* SrO3 [Aea2], (100) surface, 17.6 Å film: mBEEF (remark: doubtful: it includes the strain energy of another functional's geometry) surface energy σ 0.52 J/m^2
* NiSi (nickel silicide) [Pmmn, No. 59], Mg_Ni, 1 in 16: r²SCAN+rVV10 substitutional energy 2.76 eV
* TaPd7 intermetallic [C2/m, No. 12], V_Pd^× (next to 10 Pd and 2 Ta), 32-atom cell, Pd-rich: MACE-MPA-0 (machine-learned potential) ΔEf 1.82 eV
* ordered InSe0.5S0.5 [P6_3mc, No. 186]: rVV10 E_form -0.54 eV per atom
* Mg5VO6 (magnesium vanadium oxide) [C2/m, No. 12], F_O (site 2 of 2), 1 in 18: HSE06 computed max. energy gap near EF 0.972 eV, computed HOMO-LUMO gap 0.972 eV, net spin magnetic moment per cell 10 μB, largest single-site spin moment (m_max) 2.643 μB
* Ge2 Si3 Sn1 [I-4m2, No. 119], V_Si^× (next to 2 Ge and 2 Si), 30-atom cell: LDA (remark: doubtful: a label or description may not fit the structure that was computed) computed HOMO-LUMO gap 0.000 eV
* TlSe-type In0.5Ga0.5Te: AM05 computed HOMO-LUMO gap 0.000 eV
* La1 Se1 Sr1 Te1(11-20) surface [R3m, No. 160], 11.0 Å film: TASK WF 1.40 eV
* CoSb2-type IrN2, Sb_Ir, 1 in 16: DD-r²SCANH computed max. energy gap near EF 0.540 eV, computed HOMO-LUMO gap 0.540 eV
* Ni2AuSn2 intermetallic [P3m1, No. 156]: PBEsol bulk modulus K 135 GPa
* TiFe2Co5 intermetallic [I4/mmm, No. 139], (100) facet, 9.6 Å film: EAM (force field) surface energy σ 1.87 J/m^2
* S2 Se4 Sn2 Ti1 [Cm, No. 8], I_Se (site 1 of 4), 1 in 12: HSE06+D3(BJ) computed max. energy gap near EF 0.493 eV, computed HOMO-LUMO gap 0.000 eV
* PtSnSe [Pca21], (100) surface, 12.5 Å film: r²SCAN (remark: doubtful: it includes the strain energy of another functional's geometry) surface energy σ 1.05 J/m^2
* K3RbCdP2 (potassium rubidium cadmium phosphide) [R3m, No. 160]: HSE06 computed bandgap 1.39 eV
* chalcopyrite CdGeP2 [I-42d], Pt substituting for Ge, 1 in 8: PBEsol computed HOMO-LUMO gap 0.000 eV, computed max. energy gap near EF 0.231 eV [observed: undoped CdGeP2 (chalcopyrite, I-42d): band gap = 1.72 eV (298 K, direct)]
* CaPd12 intermetallic [P6/mmm, No. 191], Cd_Pd (15-fold site), 2.78% Cd: PBEsol density of states N(E) averaged over approximately EF ± 0.4 eV 1.327 states/eV per atom